Simulation summary

SiC (P63mc, no. 186), interstitial lithium at the basal 90° Shockley partial with an carbon core, 4H polytype, Burgers vector 1/3⟨1-100⟩, line along ⟨11-20⟩, glide plane (0001), core structure: glide set, with the single-period reconstruction, one defect per 12.3 Å of line / HSE06 on r2SCAN geometries (remark: the same calculation in r2SCAN missed its lab check in Si; the clean core has a lower form, which was corrected for) / binding energy to the dislocation (positive if they attract, charge +1): 0.83 eV
Si (Fd-3m, no. 227), substitutional Nb on the Si site at the 30° Shockley partial dislocation, Burgers vector 1/6⟨112⟩, line along ⟨110⟩, glide plane (111), core structure: glide set, with its core atoms paired along the line, one defect per 15.4 Å of line / HSE06 on r2SCAN geometries (remark: the same calculation in r2SCAN missed its lab check) / binding energy to the dislocation (positive if they attract, Fermi level 0.16 eV above the valence band): 1.42 eV / binding energy to the dislocation (positive if they attract, Fermi level 1.11 eV above the valence band): 0.87 eV